Computed values

junction between InAs and In₀.₈₁₂₅Al₀.₁₈₇₅P₀.₆₂₅Sb₀.₃₇₅, pseudomorphic on GaSb(001) by HSE06 with spin–orbit coupling → electron barrier from the first layer into the second 0.670 eV, hole barrier from the first layer into the second -0.121 eV, calculated first layer's gap 0.263 eV, calculated second layer's gap 0.811 eV
WP2 on Si(111) by r²SCAN → interface energy 1.38 J/m²